Simulation summary

According to PBEsol on HSE06 geometries, a nitrogen–nitrogen defect pair (N<sub>O</sub>–N<sub>O</sub>) in monoclinic indium gallium zinc oxide (InGaZnO<sub>4</sub>) (space group P2/m) (Ga and Zn ordered in rows, charge +3, spin 1/2, on the O site with 2 Ga and 2 Zn at a mean 1.99 Å and the O site with 1 Ga and 3 In at a mean 2.15 Å, about Cs symmetry) has a total net spin on gallium atoms of 0.05 electrons, a total net spin on indium atoms of 0.04 electrons, a total net spin on nitrogen atoms of 0.72 electrons, a total net spin on oxygen atoms of 0.13 electrons and a total net spin on zinc atoms of 0.05 electrons.